First-principles data

According to r²SCAN+rVV10, (001)-oriented polar orthorhombic Hf$_{0.5}$Zr$_{0.5}$O$_2$ (space group Pca2_1) between short-circuited niobium-terminated NbN(111) electrodes (8 cation planes thick, ordered alloy, rock-salt NbN strained to fit the film, abrupt single-domain model, polarization counted from cubic fluorite, at the interface that the polarization points away from) (remark: not checked against measurements; an electrode reconstructed) has a density of atomic contacts across the interface between film-side O and electrode-side Nb of 22.7 per nm², a minimum distance between O in the film and Nb in the electrode of 2.14 Å, an average O(film)–Nb(electrode) contact distance of 2.19 Å, a density of atomic contacts across the interface between film-side Zr and electrode-side Nb of 12.6 per nm², a minimum distance between Zr in the film and Nb in the electrode of 2.87 Å and an average Zr(film)–Nb(electrode) contact distance of 3.44 Å.